Calculated properties

compound & space group & case & method & remark & result \\
\hline
Ga3Al2P2Sb3 & Cm & (010) surface, 8.3 Å film & PBEsol+D3(BJ) & doubtful: it includes the strain energy of another functional's geometry & surface energy γ 0.9 J/m^2 \\
FrKCl2 & R-3m & - & DD-RSH-CAM & - & calculated largest gap near EF 8.207 eV; calculated energy separation between the highest filled and lowest empty states 8.207 eV \\